Task: estimate the PBEsol + dilute-defect thermodynamics result for Ni$_{5}$Al$_{3}$ (Cmmm) (Ni content 0.2 at.% above stoichiometry, b axis longer than a) (remark: the same calculation in r2SCAN missed its lab check on diffusion in compounds; a lower path may exist; a lower form of the defect may exist).
Answer: Arrhenius activation energy of D$_{b}$ for the Ni antisite-vacancy pair at 300 °C, including defect formation and migration 3.33 eV